Computed values

BiScS$_3$ in Pnma was studied in rev-vdW-DF2, where its calculated bandgap equals 1.58 eV.

Within the Boltzmann equation for a metal (r2SCAN, scaled by Ziman's formula, with PBEsol's spin-orbit correction), Zr2Ta2C3 in R-3m (spin-orbit: if heavy) is found to have a ρ$_{ph}$(77 K) from Ziman's formula (r2SCAN, with any SOC correction) of 1.86 uOhm cm.

Within hybrid DFT (HSE06), LuYO$_2$(O$_2$) in Cm is found to have a calculated smallest valence-to-conduction band separation at the same k-point of 5.99 eV, a calculated band gap in the presence of spin-orbit coupling of 5.73 eV, a mass density of 7.25 g/cm3 and a decomposition energy ΔE$_d$ (compound minus competing phases) of 40 meV per atom.

The (01$\bar{1}$8) surface of In$_3$Te$_2$ in R$\bar{3}$m was studied in DFT (r2SCAN), where its E$_{surf}$ equals 0.25 J/m2.

Sr$_2$Ga$_2$S$_5$ in P$\bar{3}$m1 (temperature: 300, mass of: Sr, mass: 40.1) was studied in Boltzmann equation in r2SCAN+rVV10, with Sr's mass set to 40.1, where its coherence fraction κ$_C$/(κ$_P$ + κ$_C$) at 300 K from r2SCAN BTE calculations with one element's mass modified equals 4.14 %, its four-phonon contribution to the total scattering rate of heat-carrying phonons at 300 K with one element's mass modified (BTE, r2SCAN) equals 8.8 %, its phonon MFP at 50% κ$_L$ accumulation at 300 K from the r2SCAN BTE with the atomic mass of one element modified equals 26.0 nm, its κ$_L$ along a at 300 K (BTE, r2SCAN, one element's mass modified) equals 6.97 W/m·K, its phonon thermal conductivity along the b axis at T = 300 K from r²SCAN Boltzmann transport calculations with the mass of one atomic species modified equals 6.97 W/m·K and its c-axis lattice thermal conductivity at 300 K from the Boltzmann transport equation in r2SCAN with the atomic mass of one element altered equals 1.61 W/m·K.

Within r2SCAN+rVV10, harmonic, Zn$_2$BeO$_3$ in Cmc2$_1$ is found to have a lowest zone-center optical phonon frequency from r2SCAN (imaginary modes shown as negative) of 116 cm^-1, a highest Γ-point phonon frequency without LO-TO splitting (r2SCAN) of 744 cm^-1, an ω$_{min}$ at cell-doubling q-points (r2SCAN, negative if imaginary) of 81 cm^-1, a largest-magnitude imaginary frequency in the r2SCAN phonon spectrum (shown as negative, 0 if none) of 0 cm^-1, a highest r2SCAN phonon frequency of 857 cm^-1 and a mean phonon wavenumber at the r²SCAN level of 417 cm^-1.

Within DFT (r2SCAN), NbVW$_2$ in Immm is found to have a shear modulus of 70 GPa and a Young's modulus of 192 GPa.

Within hybrid DFT (HSE06), CuRuO$_4$ in Pnc2 is found to have a maximum magnetic moment on an individual atom of 1.39 μB, a saturation magnetic polarisation J$_s$ of 0.00 T and an energy change from FM to the most stable non-FM ordering of -151 meV per magnetic atom.